First-principles data

Task: estimate the ωB97X-D3(BJ) result for the transition state of the gas-phase protolysis Pt(MeCp)(CH3)3 + (CH3)2NNH2 → Pt(CH3N(CH3)NH)(MeCp)(CH3)2 + CH4 (singlet path).
Answer: Pt-C distance (breaking bond) 2.34 Å, MBO of the breaking Pt–C bond 0.46, H-N distance (breaking bond) 1.30 Å, MBO of the breaking H–N bond 0.36, distance between the Pt and N atoms of the bond being made 2.14 Å and Mayer bond order of the developing platinum–nitrogen bond 0.61

Q: What does ωB97X-D3(BJ) give for the transition state of the gas-phase protolysis Pt(CH3)3Cp + N2H4 → Pt(NH2NH)(CH3)3 + CpH (singlet path)?
A: The Pt-C distance (breaking bond) is 2.48 Å, the MBO of the breaking Pt–C bond is 0.54, the H-N distance (breaking bond) is 1.41 Å, the MBO of the breaking H–N bond is 0.29, the distance between the Pt and N atoms of the bond being made is 2.12 Å and the Mayer bond order of the developing platinum–nitrogen bond is 0.79.